Computed values

ordered In0.4Al0.6As0.2Sb0.8 in R3m, no. 160; HISS; calculated E_g^dir: 0.887 eV
lithium calcium niobium oxide (Li2CaNb2O7) in I4/mmm, no. 139; TASK; calculated E_g^dir: 2.929 eV
Cu2HgSnS3Se in Cm, no. 8; r2SCAN0; calculated E_g^dir: 1.405 eV
ordered Sc0.25Al0.75N in R3m, no. 160; hybrid DFT (HSE06); calculated E_g^dir: 4.462 eV
silver copper aluminum sulfide (AgCuAl2S4) in I-42m, no. 121, +1.5% biaxial strain in the (001) plane, other dimensions held; MS1; calculated E_g^dir: 1.722 eV
NaLiSc2S4 in P3m1, at 4 GPa; DFT (r2SCAN); calculated E_g^dir: 2.639 eV
Rb3ClBr2 in P-3m1, no. 164; hybrid DFT (HSE06); calculated E_g^dir: 5.482 eV; polycrystalline shear modulus in the Voigt-Reuss-Hill approximation: 7.07 GPa; E_Hill: 18.02 GPa; elastic stiffness coefficient c11: 22.14 GPa; elastic stiffness coefficient c12: 7.54 GPa; elastic stiffness coefficient c13: 10.21 GPa
cubic CaTiO3 in Pm-3m; DFT (r2SCAN); calculated E_g^dir: 2.819 eV; vs measured: CaTiO3 (orthorhombic perovskite, Pnma): smallest direct gap = 3.5 eV (Gamma-Gamma, approximate)